Simulation summary

crystal  symmetry  system  functional  result  experiment
PbSnTeSe  R3m  -  HSE06  calculated energy gap 0.41 eV  -
GaAl<sub>2</sub>P<sub>3</sub>  P-4m2  temperature: 300, doping: 20  r2SCAN  calculated band gap with SOC (negative for band overlap) 2.30 eV  -
TaTeSe  Pmma  -  r2SCAN+D4  density 8.50 g/cm3; total density of states (TDOS) at E<sub>F</sub> 0.567 per eV per atom  -
HfTc3B2  No. 191  -  r2SCAN  density 10.55 g/cm3; formation energy ΔE<sub>cp</sub> relative to the most competing phases 242 meV/atom; cohesive energy E<sub>c</sub> 6.59 eV/atom; total density of states (TDOS) at E<sub>F</sub> 0.70 per eV per atom  -
CdFeF<sub>6</sub>  C2  transition: Curie  r2SCAN+U fit to orders, Monte Carlo  T<sub>C</sub> from J<sub>ij</sub> fitted to energies of spin configurations 30 K  -
Sc<sub>3</sub>Hf  P-6m2  -  PBE  V/N 24.0 Å^3/atom  -
Gd(NH<sub>2</sub>)<sub>3</sub>  R-3c  -  r2SCAN+rVV10  density 3.74 g/cm3; formation energy ΔE<sub>cp</sub> relative to the most competing phases 4 meV/atom; cohesive energy E<sub>c</sub> 3.93 eV/atom  -
Zn<sub>2</sub>Al  P-3m1  -  r2SCAN  density 5.85 g/cm3; formation energy ΔE<sub>cp</sub> relative to the most competing phases 23 meV/atom; cohesive energy E<sub>c</sub> 2.16 eV/atom; total density of states (TDOS) at E<sub>F</sub> 0.24 per eV per atom  -
TlNO<sub>2</sub>  Cmc2<sub>1</sub>  -  G0W0 with spin-orbit coupling  calculated energy gap 4.67 eV  -
Cs2LuCl5  Cmcm  -  PBE  formation energy from the elements -2.22 eV/atom  -
HfOs<sub>2</sub>  Fd-3m  -  r2SCAN  net magnetization 0.00 Bohr magnetons per atom  -
CrMnFe<sub>4</sub>As<sub>2</sub>  Amm2  -  r2SCAN  formation energy from the elements -0.17 eV/atom  -
Lu<sub>7</sub>Sc<sub>5</sub>O<sub>18</sub>  Pm  -  HSE06  V/N 12.2 Å^3/atom  -
Na<sub>5</sub>Cr<sub>3</sub>O<sub>8</sub>  C2  -  r2SCAN+U  calculated smallest direct gap 0.47 eV  -
NaUO<sub>2</sub>Cl<sub>2</sub>  Amm2  -  r2SCAN  net magnetization 0.00 Bohr magnetons per atom  -
CrTiN<sub>2</sub>  Pmm2  -  PBE  V/N 8.8 Å^3/atom  -
CaEu<sub>3</sub>N<sub>2</sub>Br<sub>2</sub>  Cm  -  r2SCAN+U, with Eu²⁺ and U = 5 eV  bottom of the unoccupied 4f states (r2SCAN+U) 10.6 eV; energy position of the topmost occupied 4f state from r²SCAN+U 0.6 eV  -
KOsO<sub>3</sub>  P6<sub>3</sub>/mmc  -  r2SCAN  largest site-resolved magnetic moment 0.87 Bohr magnetons; J<sub>s</sub> 0.00 T; magnetic energy difference ΔE = E<sub>other</sub> − E<sub>FM</sub> (lowest-energy other order) -121 meV per magnetic atom  -
Li<sub>2</sub>MoO<sub>4</sub>  P2<sub>1</sub>  -  PBE  density 2.14 g/cm3; formation energy ΔE<sub>cp</sub> relative to the most competing phases 37 meV/atom; cohesive energy E<sub>c</sub> 5.32 eV/atom  Li2MoO4 (R-3): density = 3.03 g/cm³ (single crystal)
LaAg<sub>4</sub>Sb<sub>2</sub>  R-3m  spin polarisation off  r2SCAN  formation energy from the elements -0.41 eV/atom  -
Y3Mn5Fe  P1  -  r2SCAN  V/N 19.6 Å^3/atom  -
FeTlAs  P-1  -  r2SCAN  formation energy from the elements -0.08 eV/atom  -
PbBiSe<sub>2</sub>Br  C2/m  -  HSE06  calculated energy gap 1.45 eV  -
GdN  Fm-3m  -  r2SCAN  density 9.24 g/cm3; cohesive energy E<sub>c</sub> 6.18 eV/atom; total density of states (TDOS) at E<sub>F</sub> 0.03 per eV per atom  density = 9.1 g/cm³ (cubic, 298 K)